monoclinic InGaZnO₄ in P2/m, W-on-In substitution adjacent to a Zn monovacancy, Ga and Zn ordered in rows, charge 0, spin 1/2, on the In site with 6 O at a mean 2.19 Å, about C1 symmetry, nucleus: W with 7 O at 1.87 to 2.60 Å, part of the defect and with the most spin by PBEsol on HSE06 geometries (remark: transition-metal guests' couplings missed their lab check; sensitive to the k-mesh; much of the isotropic part may be the PAW potential's error; the PAW potential made test molecules' isotropic parts too large; the orbital term is left out, and may be large; the isotropic part lacks core polarization) → A_iso(¹⁸³W) -86.8 MHz